Simulation summary

Within ωB97X-V, the product complex of the gas-phase ligand exchange WHCl4 + AlH3 → WH2Cl3 + AlH2Cl (doublet) is found to have a Al-Cl distance (bond that the reaction forms) of 2.10 Å and a Al-Cl Mayer bond order (bond that the reaction forms) of 1.18.

C_O in hexagonal La2O3 (spin state with total moment 2 μB for defect charge +2 and 1 μB for defect charge +1) was studied in r2SCAN (remark: one charge is never the lowest (negative U); the host also self-traps holes; such energies were too low in their lab check), where its vertical emission energy if radiative (hole capture at charge +1) equals 1.32 eV and its vertical photoionization energy (hole release from charge +2) equals 3.24 eV.

Within PW6B95-D3(BJ)//ωB97X-D3(BJ), the reactant complex of the gas-phase abstraction Si(CH3)3(N(CH3)2) + Br → Si(CH3)3(N(CH2)(CH3)) + HBr (doublet) (remark: not checked against measurements) is found to have an enthalpy at 298 K relative to the separated reactants of -75.1 kJ/mol.

Within DD-r2SCAN, Y on Hf's site next to interstitial H in HfSiO4 [I41/amd] (in its lowest form at each charge) (remark: the pair may not be bound; not checked against measurements) is found to have a lowest principal value of the elastic dipole (positive if it expands the crystal) (charge -2, Fermi level at the valence band top) of 12.1 eV, a middle principal value of the elastic dipole (positive if it expands the crystal) (charge -2, Fermi level at the valence band top) of 19.3 eV and a highest principal value of the elastic dipole (positive if it expands the crystal) (charge -2, Fermi level at the valence band top) of 27.1 eV.

Within HSE06 ΔSCF on r2SCAN+rVV10 geometries, a Hf atom (bonded to 4 I, and to 2 O of the surface) of intact adsorbed HfI4 on TMS-silylated amorphous SiO2 with 2.1 O-SiMe3 and 2.1 OH per nm² (coverage = 0.69/nm2) (remark: its lab check passed, but had no case like this; one small patch, and a learned potential made the glass; the surface is metastable, as it has a lower form; its calibration, in a metal, may not carry over; less sure for a transition metal in a compound) is found to have a core-level Hf 4f7/2 binding energy (from the vacuum level of the adsorbate-free surface, calibrated to one measured line) of 21.76 eV.

Within r2SCAN+rVV10, a free-standing (100) film of 6 cation layers cut from polar orthorhombic (Pca21) HfO2 (polar axis c, 1×2 cell, bare, doped with 1 La for Hf and 1 F for O per 51 Å² cell, dopants in the outermost cation layer) (remark: not checked against measurements; the doped film is only metastable) is found to have a shortest distance from La to F of 2.52 Å and a mean change in the bond vectors far from the dopants of 0.01 Å.

Within RPBE, F2 Mg1 [P4_2/mnm] (rutile structure, uniaxial tensile stress along [001]) (remark: the same calculation in r2SCAN missed its lab check; in r2SCAN an instability sets in before the peak) is found to have an ideal tensile strength (first peak of the true stress) of 17.7 GPa.

the surface reaction O2(a) → 2 O(a) on iridium (111) precovered with 1.9 hfac per square nanometre (1.61 nm² cell, hfac: hexafluoroacetylacetonate) was studied in optB88-vdW//rev-vdW-DF2 (remark: the same calculation in rev-vdW-DF2 missed its lab check on clean surfaces' barriers; the clean surface's cell may differ in width), where its energy of the transition state less that on the clean surface, both relative to the gas equals 0.13 eV.